Calculations on an O vacancy near the interface of amorphous Al2O3 on amorphous In3GaZn2O8 (0.1 Å into the amorphous In3GaZn2O8 from interface 1, at a site bonded to 1 Al + 1 Ga + 1 In) with HISS (remark: one site in one model; a lower structure may be missing; the same calculation in HSE06 missed its lab check) yield a disproportionation energy U_eff for 2 D^q → D^(q+1) + D^(q−1), q = +1 of -1.48 eV. With transition-state theory on optB88-vdW//r2SCAN+rVV10, we obtain for the reaction HfCp2Cl2 → C10H9Cl2Hf* + H* (by C-H scission; HfCp2Cl2 = dichlorobis(cyclopentadienyl)hafnium) at a full inhibitor layer of acetic acid (bound by AcOH → C2H3O2* + ½ H2; 7.4 per nm²) on bare (110) face of tungsten (1.48 nm² supercell, gas pressure 10 Pa) (remark: not checked against measurements; from a constrained structure, not a true saddle; the final products' energy is unknown; the inhibitors move aside, over an unknown barrier; with estimated vibrations) a log10 of the site-normalised net rate (s⁻¹) at 150 °C, parallel reactions not considered of -69.4, a log10 of the site-normalised net rate (s⁻¹) at 250 °C, parallel reactions not considered of -56.5 and a log10 of the site-normalised net rate (s⁻¹) at 350 °C, parallel reactions not considered of -47.7. Calculations on an O vacancy (charge +1; the missing O was bonded to 3 Ga; nearest metals Ga at 1.8 Å, Ga at 2.1 Å, Ga at 3.0 Å, Ga at 3.2 Å and Ga at 3.3 Å) in amorphous Ga2O3 with LAK on r2SCAN geometries (remark: not checked against measurements; a learned potential made the glass; this form is never the stable one in HSE06) yield an In, Ga and H hyperfine-induced ESR width (SD of the full spectrum about its centre) of 138.9 mT, a residual In, Ga and H hyperfine-induced ESR width without the dominant nucleus (SD of the full spectrum about its centre) of 2.4 mT and a normalized participation ratio of the spin density (~180-atom cell) of 0.021. Calculations on an added C atom (bonded to 1 H at 1.10 Å, 1 O at 1.47 Å and 2 Si at 1.84 to 1.97 Å; 1.0 Å into the amorphous SiO2 from the interface at the Si face (0001) of 4H-SiC) at interstitial C (charge 0; 1.0 Å into the amorphous SiO2 from the interface at the Si face (0001) of 4H-SiC) in a stack of SiO₂ on polar 4H-SiC surfaces with PBEsol ΔSCF on HSE06 geometries (remark: atoms' shifts narrowly missed their lab check; one small model of the interface; a bond of the stack has broken; includes this model's interface dipole) yield a C 1s XPS peak shift toward higher binding energy relative to the mean line inside defect-free 4H-SiC of 1.54 eV, an initial-state part of ΔE_B(C 1s) w.r.t. the mean E_B of interior sites in 4H-SiC with the defect absent of 0.87 eV and a final-state contribution to the C 1s core-level shift relative to the mean line inside defect-free 4H-SiC of 0.67 eV.